Task: estimate the LDA result for a 2D sheet of Ga6Te3Se2S.
Answer: energy of mixing from Ga2TeSe and Ga2TeS as such sheets -0.365 meV/atom

Q: What does LDA give for the (010) monoclinic NbTaO5 surface in P21/m (9.6 Å thick film)?
A: The electron affinity is 4.47 eV.

Task: estimate the r2SCAN result for the (001) tetragonal Sc2AlN3 surface in I4/mmm (19.6 Å thick film).
Answer: ionization energy 3.14 eV

Task: estimate the MACE-MPA-0 (machine-learned potential) result for cubic ZnMg3S4 in P-43m.
Answer: volume 22.4 Å³/atom

Task: estimate the vdW-DF result for a 2D sheet of monoclinic In4Te2SeS in Pm (2L) (remark: doubtful).
Answer: ionization energy 4.94 eV

Q: What does PBE give for a neutral vacant Al site in trigonal aluminium antimonide (AlSb) in P3m1 (+1% biaxial (0001) strain, 36-atom supercell, Al-rich conditions)?
A: The formation energy is 2.54 eV.

Q: What does PBEsol give for tetragonal InAlTl2Se4 in I-42m (remark: doubtful: the cell and its end members may not have kept one structure)?
A: The energy of mixing from TlInSe2 and TlAlSe2 in the I4/mcm structure is 2.543 meV/atom.

Q: What does r2SCAN give for the (001) surface of moganite (silicon(IV) oxide) in C2/c (10.3 Å thick film)?
A: The surface energy is 2.38 J/m2.
Measurements on SiO2 (amorphous) find a mean surface energy of 0.259 J/m² (296 K, surface in air, HF solution calorimetry).

Q: What does rVV10 give for Sn2SiGeO8 in Immm?
A: The hole mass (harmonic mean over directions) is 1.462 m_e, the shear modulus (Hill average) is 102.9 GPa, the Young's modulus (Hill average) is 264.0 GPa, the highest zone-centre vibration of the computed cell is 770.4 cm⁻¹ and the energy of mixing from SnSiO4 and SnGeO4 in the Cmmm structure is 3.413 meV/atom.

Task: estimate the LDA result for Ge on the As site in rock-salt tin monoarsenide in Fm-3m (1-in-16 replacement).
Answer: substitution energy 0.53 eV

Task: estimate the LDA result for the (001) β-GaInO3 surface (11.8 Å thick film).
Answer: theoretical band gap 0.56 eV
Measurements on bulk GaInO3 (β-Ga2O3 type, C2/m) find a band gap of 3.3 eV (approximate).

Q: What does PBE give for a neutral Ga vacancy in GaAs in P3m1 (36-atom cell, Ga-rich) (remark: doubtful)?
A: The formation energy is 3.02 eV.